Calculations on SnY₆P₂Te₃ (C2/m) with r2SCAN+rVV10 yield a lightness in the CIE L*a*b* color space of 62, an a* coordinate in CIELAB color space of 3, a b* of 0.00 and a C*ab of 3.

With DFT-r2SCAN, we obtain for ZnTi (Pmma) a modulus of rigidity of 51.1 GPa, a modulus of elasticity of 133 GPa, a Poisson's ratio of 0.30, a density of 6.07 g/cm3, a bulk modulus (K) of 113 GPa and a universal elastic anisotropy (AU) of 0.68.

With DFT-r2SCAN, we obtain for Pt₃PdNi₇ (P1) a Ni–Pt nearest-neighbor distance of 2.53 Å, a NN Ni–Ni separation of 2.54 Å and a Ni–Pd nearest-neighbor distance of 2.56 Å.

With DFT-r2SCAN, we obtain for Au3GaSb (P21/m) an imaginary part of the dielectric constant due to interband transitions at 3 eV of 9.5 and an imaginary part of the dielectric constant due to interband transitions at 5 eV of 5.5.

When LiInSe2 (Pna21) is measured, the band gap is 2.83 eV (298 K). With DFT-HSE06, we obtain for LiInSe2 (Pna21) a calculated VBM–CBM gap of 2.7 eV.

Calculations on SrSiP₂ (I-42d) with DFT-r2SCAN yield a single-crystal elastic constant C11 of 144 GPa, a single-crystal elastic constant C12 of 53.6 GPa, a single-crystal elastic constant C13 of 38.0 GPa, a single-crystal elastic constant C33 of 58.2 GPa, a single-crystal elastic constant C44 of 29.9 GPa and a single-crystal elastic constant C66 of 23.2 GPa.

With DFT-r2SCAN, we obtain for Cu2Au3Zn4 (Immm) an average interband ε₂ between 800 and 2500 nm of 40.

Calculations on ZrBa₅N₄F₂ (Amm2) with DFT-r2SCAN yield a conduction-band effective mass of 0.65 m_0.

With DFT-r2SCAN, we obtain for Ga₂Cu₂Ni₃ (C2/m) a free-carrier plasma energy without interband screening of 5.84 eV, a minimum Drude plasma frequency over polarization directions of 4.96 eV, a lowest plasmon excitation energy of 16.42 eV, a plasmonic quality factor −ε1/ε2 at 633 nm of 0.54, an αs (opaque sample) of 34 % and a luminous transmittance of a 10 nm thick film of 30 %.

Calculations on Zn₂Ca₃P₄ (C2/m) with DFT-r2SCAN yield a bulk modulus K of 65 GPa.

With DFT-r2SCAN, we obtain for In₅Cr₂Ti₄ (P2/m) an ωp of 2.33 eV, a root mean square (RMS) electron velocity on the Fermi surface of 2.94 ×10⁵ m/s, a bulk resistivity × electron mean free path of 29.4 ×10⁻¹⁶ Ω m², a minimum plasma frequency of 1.20 eV, a plasma frequency along the direction where it is highest of 3.53 eV and a figure of merit ρλ along the optimal transport axis of 14.4 ×10⁻¹⁶ Ω m².

Calculations on AgPt₆B₃ (Cm) with DFT-r2SCAN yield an average QTAIM atomic volume of Pt of 17.5 Å3, an average QTAIM atomic volume of Ag of 15.3 Å3 and an average QTAIM atomic volume of B of 6.0 Å3.